Computed values

## NbS$_2$Br$_2$ (C2/m), 2D form, 3L
MVS results
conduction band minimum below the vacuum level: 4.1 eV

## LiSrBi (Pnma), (100) facet, 4.0-Å-thick slab
HSE results
conduction band minimum below the vacuum level: 1.8 eV

## BiSF, O at the S position (O$_\text{S}$) in a sheet, O doping level: 8.33%
r²SCAN results
remark: doubtful
conduction band minimum below the vacuum level: 5.0 eV

## YSbS$_3$ (P2$_1$/m), (010) facet, 8.1-Å-thick slab
HSE results
conduction band minimum below the vacuum level: 3.7 eV

## BaLaS$_2$F (P4/nmm), (100) facet, 6.3-Å-thick slab
r2SCAN+SOC results
conduction band minimum below the vacuum level: 3.5 eV

## K$_2$CaBr$_4$ (C2/m), (100) facet, 12.2-Å-thick slab
HSE results
conduction band minimum below the vacuum level: 1.6 eV

## Ga2SiSe (I-42d), (110) surface, 4.0 Å film
optPBE-vdW results
conduction band minimum below the vacuum level: 4.0 eV

## Sr2NiCuP2 (P-6m2), (11-20) surface, 4.0 Å film
HSE results
remark: doubtful
conduction band minimum below the vacuum level: 2.7 eV

## CaBe$_2$N$_2$ (I4/mcm), (100) facet, 8.3-Å-thick slab
r2SCAN+D4 results
conduction band minimum below the vacuum level: 2.7 eV

## Ga$_2$AlAsTe$_3$ (Cm), (010) facet, 8.2-Å-thick slab
MS0 results
conduction band minimum below the vacuum level: 4.1 eV

## ilmenite-type zinc metatitanate (R$\bar{3}$), (10$\bar{1}$1) facet, 16.7-Å-thick slab
HSE results
conduction band minimum below the vacuum level: 3.1 eV

## Rb2SrSn2Se4 (C2/m), (100) surface, 7.9 Å film
HSE results
conduction band minimum below the vacuum level: 3.0 eV